At the r²SCAN level, tetragonal SrRhPdGa2 (I-4m2) shows a 4d-projected electron count per Rh site in the occupied bands of 8.5, a mean energy of the filled rhodium 4d states measured from the Fermi level of -2.38 eV, a 4d-projected electron count per Pd site in the occupied bands of 9.3, a mean energy of the filled palladium 4d states measured from the Fermi level of -3.54 eV, a 4s-projected electron count per Ga site in the occupied bands of 1.3 and a mean energy of the filled gallium 4s states measured from the Fermi level of -6.56 eV.
According to r2SCAN shifted to the HSE06 gap, monoclinic KAg3Se2 (C2/m) has a static refractive index n(0) of 2.79, a high-frequency dielectric constant of 7.81, a refractive index at 589 nm of 2.90, a double refraction at long wavelengths of 0.186, a refractive-index anisotropy at 589 nm of 0.311 and an absorption threshold for vertical transitions at α = 1 μm⁻¹ of 0.89 eV.
According to r²SCAN, tetragonal KNaCmTaO5 (P4/nmm) has a 3p-projected electron count per K site in the occupied bands of 6.0, a K 3p-band center vs. VBM (occupied states) of -13.78 eV, an occupation number n_6d per Cm atom of 1.1, a centre of the filled Cm 6d band with respect to the valence band maximum of -3.80 eV, an occupation number n_5f per Cm atom of 7.1 and a centre of the filled Cm 5f band with respect to the valence band maximum of -1.26 eV.
At the r2SCAN+rVV10 level, triclinic KHg2InBr8 (P-1) shows a 5p-projected electron count per In site in the occupied bands of 1.5, a 4p-projected electron count per Br site in the occupied bands of 5.5 and a Br 4p-band center vs. VBM (occupied states) of -1.39 eV.
According to r²SCAN, Pd5CuAs (P4/mmm) has a mean Bader atomic volume of palladium of 16.2 Å³, a mean Bader atomic volume of copper of 11.7 Å³ and a mean Bader atomic volume of arsenic of 13.8 Å³.
According to r2SCAN+rVV10, monoclinic Rb7Mn12Sb12 (C2/m) has an avg. Bader charge (Rb) of 0.75 e, an avg. Bader charge (Mn) of 0.67 e and an avg. Bader charge (Sb) of -1.11 e.
According to r²SCAN, the 121Sb Mössbauer spectrum of CaPd2Sb2 (P4/nmm) has a site-averaged isomer shift δ_IS (rel. to InSb) of 0.29 mm/s.
At the r2SCAN+rVV10 level, rhombohedral NaTl3Np3S8 (R-3m) shows a shortest Np–S bond length of 2.68 Å, a shortest Na–S bond length of 2.85 Å and a shortest Tl–S bond length of 3.17 Å.
According to r²SCAN, tetragonal TlPbYF6 (P42nm) has an avg. Bader charge (Tl) of 0.89 e, an avg. Bader charge (Pb) of 1.63 e, an avg. Bader charge (Y) of 2.39 e and an avg. Bader charge (F) of -0.82 e.
According to r2SCAN+U shifted to the HSE06 gap, tetragonal MnTi2O4 (I41/a) has a computed absorption onset relative to the band gap of 0.48 eV, an absorption threshold for vertical transitions at α = 10 μm⁻¹ of 2.60 eV, a 589 nm absorption coefficient due to k-conserving transitions of 2.0 per μm and a theoretical maximum power conversion efficiency of a 0.5 μm thick solar cell from direct absorption of 16.7 %.
According to r²SCAN, Bi2ZnRhO6 (R3) has a V/N of 12.6 Å³/atom.
At the r²SCAN level, orthorhombic Ba6Mg2In (Fmmm) shows a shortest Ba–In bond length of 3.65 Å and a shortest Ba–Mg bond length of 3.70 Å.
At the r²SCAN level, tetragonal La2Co3RhAs4 (P-4m2) (remark: metallic, and in good metals electrons carry most of the heat) shows a ratio of bulk to shear moduli (K/G) of 1.92, a longitudinal speed of sound of 5.16 km/s, a shear-wave speed c_s of 2.86 km/s, a mean sound velocity v_m of 3.19 km/s, a Debye temperature θ_D of 368 K and a κ_min of 0.91 W/(m K).
According to r2SCAN shifted to the HSE06 gap, orthorhombic Li4CuNBr2 (Immm) has an index of refraction for a-polarized light (589 nm) of 2.42, an index of refraction for b-polarized light (589 nm) of 1.95 and an index of refraction along c at a wavelength of 589 nm of 1.91.
According to r2SCAN+rVV10, Rb2Mn2C12O12·2H2O (P21/c) has an effective mass of electrons at an angle of 17° to the crystallographic c axis of 33 m_0 and an electron effective mass at 17° from the normal to the bc plane of 45 m_0.
At the r²SCAN level, hexagonal RhIrZn4Si2 (P-6m2) shows a 4d-projected electron count per Rh site in the occupied bands of 8.6, a mean energy of the filled rhodium 4d states measured from the Fermi level of -3.45 eV, a 5d-projected electron count per Ir site in the occupied bands of 8.4, a mean energy of the filled iridium 5d states measured from the Fermi level of -3.71 eV, a 3d-projected electron count per Zn site in the occupied bands of 10 and a mean energy of the filled zinc 3d states measured from the Fermi level of -7.58 eV.
According to r2SCAN+rVV10, tetragonal AgAuAl2Te4 (I-4) has a Te 5s-band center vs. VBM (occupied states) of -11.64 eV, a 5p-projected electron count per Te site in the occupied bands of 4.5 and a Te 5p-band center vs. VBM (occupied states) of -3.05 eV.
Measurements on HgCN2 (phase not stated) find a formation enthalpy of 276 kJ/mol (298 K). According to r2SCAN+rVV10, monoclinic mercury(II) cyanamide (HgCN2) (P21/c) has an E_form of 0.42 eV per atom.
According to r2SCAN+rVV10, HfTeSe (P21/m) has a 5d-projected electron count per Hf site in the occupied bands of 2.7, a 5s-projected electron count per Te site in the occupied bands of 1.8, a mean energy of the filled tellurium 5s states measured from the Fermi level of -11.21 eV, a 5p-projected electron count per Te site in the occupied bands of 4.4, a mean energy of the filled tellurium 5p states measured from the Fermi level of -2.69 eV and a 4p-projected electron count per Se site in the occupied bands of 4.5.
According to r2SCAN shifted to the HSE06 gap, NaHg2AcF8 (P2/m) has an index of refraction at 589 nm along a principal axis tilted 43° from a of 1.61, an index of refraction for b-polarized light (589 nm) of 1.63 and a refractive index at 589 nm at 44° to the c axis of 1.64.
At the r²SCAN level, monoclinic V10Co (C2/m) shows a net magnetization of 0.10 T and a spin polarization at the Fermi level of -6 %.
According to r²SCAN, tetragonal Pt4Cu3Ga (P4/mmm) has an E_form of -0.35 eV per atom.
At the r2SCAN+rVV10 level, triclinic C12H12O3 (P-1) shows an E_form of -0.23 eV per atom.
At the r2SCAN+rVV10 level, orthorhombic LaSnSb2 (C2221) shows a 5d-projected electron count per La site in the occupied bands of 2.2, a 4f-projected electron count per La site in the occupied bands of 0.2, a mean energy of the filled lanthanum 4f states measured from the Fermi level of -1.49 eV, a 5s-projected electron count per Sn site in the occupied bands of 1.5, a mean energy of the filled tin 5s states measured from the Fermi level of -7.38 eV and a 5p-projected electron count per Sn site in the occupied bands of 2.4.